Simulation summary

O-covered Mo(110) (0.50 ML, threefold sites, 2×1), surface Mo atom (bonded to 2 O and 10 Mo, and to Cl of the adsorbate; 1.1 Å below the adsorbate-free surface's top heavy atom; one of 2 alike) beside intact adsorbed MoCl5, adsorption density 0.89 nm⁻² by r²SCAN ΔSCF on r²SCAN+rVV10 geometries (remark: its lab check passed, but had no case like this; partly dissociated, with a bond stretched by over 18%; at best metastable, as a reacted form is lower) => Mo 3d5/2 core-level binding energy (CLBE, Fermi-level reference, aligned to one measured peak) 228.34 eV, Mo 3d5/2 core-level shift with respect to the substrate line 0.45 eV, Mo 3d5/2 core-level shift excluding final-state screening, relative to the same line of the substrate 0.52 eV, Mo 3d5/2 final-state shift vs. the substrate line -0.07 eV